compound & case & theory & remark & atoms-in-molecules (Bader) charge on the reacting aluminum in the activated complex [e] & atoms-in-molecules (Bader) charge on the reacting carbon in the activated complex [e] & atoms-in-molecules (Bader) charge on the reacting nitrogen in the activated complex [e] & atoms-in-molecules (Bader) charge on the reacting oxygen in the activated complex [e] \\
\hline
hydroxylated α-Al2O3(0001), with 15.3 bridging OH per nm² & reaction O-AlMe(OiPr)* + N2O → O-Al(OMe)(OiPr)* + N2 (oxidant's insertion; following O-H* + AlMe2(OiPr) → O-AlMe(OiPr)* + CH4; the grafted Al is bonded to one O and one OH of the surface), lateral cell size 1.37 nm² & r²SCAN+rVV10 & charges from the smooth valence density & 2.48 & -0.41 & 0.04 & -0.63 \\